[DD-RSH-CAM] 3C-SiC (F-43m), Y on C's site: nearest-neighbour Y–Si distance, charge state +4 = 2.48 angstrom, displacement of Y from the lattice site in charge state +4 = 1.00 angstrom, nearest-neighbour Y–Si distance, charge state +3 = 2.46 angstrom, displacement of Y from the lattice site in charge state +3 = 1.04 angstrom, nearest-neighbour Y–Si distance, charge state +2 = 2.46 angstrom, displacement of Y from the lattice site in charge state +2 = 0.97 angstrom